Computed values

When ScS (scandium monosulfide) (P6_3/mmc, #194) is calculated with DFT (LDA), the lowest zone-center optical phonon frequency (negative if imaginary) is 218.4 1/cm.
When MgTi5 (P-6m2, #187) (at 10 GPa) is calculated with DFT-r2SCAN (remark: without LO-TO splitting), the highest-frequency Γ mode without LO–TO splitting is 322 1/cm.
We ran DFT-r2SCAN on SrSi4O9 (C2, #5) and found that its formation energy per atom is -3.07 eV atom⁻¹.
We ran SevenNet-l3i5 (machine-learned potential) on PdNiGaAl (P4mm, #99) (remark: doubtful: it relaxed to a cell whose proportions differ from the given one's by over 8%; without LO-TO splitting) and found that its highest-frequency Γ mode without LO–TO splitting is 281 1/cm.
When Sr3Ga2SnSi (Imm2, #44) is calculated with DFT-PBEsol, the V/N is 28.0 Å³ per atom.
We ran PET-OMAD-S (machine-learned potential) on Ga2AlBN4 (R3m, #160) and found that its K0 is 211 GPa.
When MgRh2O6 (P-31m) is calculated with DFT-PBEsol, the D(E) averaged from about 0.2 eV below to about 0.2 eV above EF is 0.881 states/eV per atom, the modulus of rigidity (Hill average) is 62.00 GPa, the VRH Young's modulus is 159.9 GPa, the C11 is 236.6 GPa, the C12 is 104.5 GPa and the C13 is 91.66 GPa.
We ran r2SCAN+rVV10 on PdNi2InSb (P3m1) and found that its D(E) averaged from about 0.2 eV below to about 0.2 eV above EF is 0.508 states/eV per atom.
When YTi2Co2 (Fmmm, #69) is calculated with DFT-PBEsol, the cell parameter a is 5.784 Å, the lattice parameter b is 5.791 Å, the unit-cell edge length c is 9.741 Å, the mass density is 6.158 g/cm³, the mean NN distance is 2.495 Å and the mean Y–neighbor distance (16 nearest neighbors) is 3.143 Å.
We ran vdW-DF3-opt2 on CaHOF (R3m, #160) (-0.8% biaxial strain in the (0001) plane) and found that its lowest zone-center optical phonon frequency (negative if imaginary) is 241.9 1/cm.
We ran DFT-HSE06 on Rh2In3 (P-3m1, #164) and found that its calculated electronic band gap is 0.00 eV.
When NiZnAl (P42/mmc) (on the lattice of NiZnGa) is calculated with DFT-PBEsol, the resistivity–mean free path product in the basal plane is 8.782 10⁻¹⁶ Ω m² and the ρλ along the c-axis is 13.58 10⁻¹⁶ Ω m².